Calculated properties

At the PET-OMat-S (machine-learned potential) level, CaYIr<sub>4</sub> (F-43m) (+2% biaxial strain in the (001) plane) (remark: without LO-TO splitting) shows a top optical phonon of 220 cm-1. According to PBEsol+SOC, Ni6FeSb (Cmmm) has a density of states within about 0.2 eV of the Fermi level of 0.967 states/eV per atom, a largest spin moment on one atom of 2.847 μB and a largest orbital moment on one atom, in size of 0.068 μB. At the r2SCAN+D3(BJ) level, Zr<sub>2</sub>SiAsTe<sub>2</sub> (P-4m2) (+1.5% biaxial strain in the (001) plane) shows a lattice constant a of 3.784 Å, a lattice constant c of 9.790 Å, a density of 6.406 g/cm³, a mean distance to the nearest neighbour of 2.820 Å, a shortest distance from Zr to its first shell of neighbours of 2.795 Å and a longest distance from Zr to its first shell of neighbours of 2.989 Å. According to r2SCAN+D4, monoclinic Cu<sub>2</sub>SiS<sub>3</sub> (Cc) (+3.6% uniaxial strain along [001]) (remark: without LO-TO splitting) has a top optical phonon of 555 cm-1.